Simulation summary

1. Hf₂InC [R3m]: r2SCAN meta-GGA electrons per atom (filled shells, Hf 5d) 2.9, band centre from the Fermi level (filled shells, Hf 5d) -2.78 eV, electrons per atom (filled shells, In 5s) 1.1, band centre from the Fermi level (filled shells, In 5s) -5.43 eV, electrons per atom (filled shells, In 5p) 2.2, band centre from the Fermi level (filled shells, In 5p) -2.63 eV
2. Sr₄PtZn₃ [Pmm2]: r2SCAN meta-GGA electrons per atom (filled shells, Pt 5d) 9.5, band centre from the Fermi level (filled shells, Pt 5d) -2.98 eV, electrons per atom (filled shells, Zn 3d) 10, band centre from the Fermi level (filled shells, Zn 3d) -7.38 eV
3. Mg₂Rh₅ZnAs₂ [P4/mbm]: r2SCAN meta-GGA colour CIELAB (L*) 78, colour CIELAB (a*) -1, colour CIELAB (b*) 7, colour CIELAB (C*) 7
4. LaAu5S4 [P-1]: r2SCAN meta-GGA mean electron mass 0.42 electron masses
5. CrCoRuAl [F4̄3m]: r2SCAN meta-GGA elastic constant (C11) 326 GPa, elastic constant (C12) 137 GPa, elastic constant (C44) 154 GPa
6. Sr₂Pt₄InAs₃ [P4̄m2]: r2SCAN meta-GGA nearest neighbours (Pt–As) 2.47 Å, nearest neighbours (Pt–In) 2.66 Å, nearest neighbours (Sr–Pt) 3.35 Å
7. Yb2Co12P7 [P-6]: r2SCAN meta-GGA resistivity times mean free path along worst axis 73.0 ×10⁻¹⁶ Ω m², spin polarisation of current 38 %
8. ZnCoO(PO₄) [P1̄]: r2SCAN+U hole mass (at 3° from c) 0.73 m_e, hole mass (at 24° from [110]) 4.0 m_e, hole mass (at 12° from [1−10]) 11 m_e
9. BaSnRuO₆ [P3̄1c]: r2SCAN meta-GGA electrons per atom (filled shells, Ba 5p) 5.9, band centre from the valence band top (filled shells, Ba 5p) -10.76 eV, electrons per atom (filled shells, Sn 5s) 0.6, band centre from the valence band top (filled shells, Sn 5s) -6.21 eV, electrons per atom (filled shells, Sn 5p) 0.8, band centre from the valence band top (filled shells, Sn 5p) -4.14 eV
10. Y₅Fe₂Ag [I4/mcm]: r2SCAN meta-GGA shear modulus 17.2 GPa, Young's modulus 46.7 GPa, Poisson ratio 0.36, density 5.45 g/cm³, hydrostatic bulk modulus 54.2 GPa, universal anisotropy index 0.25
11. Ca₃MgZn [Cmcm]: r2SCAN meta-GGA plasma frequency 4.38 eV, rms Fermi velocity 5.21 ×10⁵ m/s, resistivity times mean free path 14.4 ×10⁻¹⁶ Ω m², lowest plasma frequency 3.95 eV, highest plasma frequency 4.61 eV, resistivity times mean free path along best axis 13.4 ×10⁻¹⁶ Ω m²
12. NaBa₃Gd₃Si₆O₂₀ [Ama2]: r2SCAN meta-GGA distance to the next valence band of its spin 0.01 eV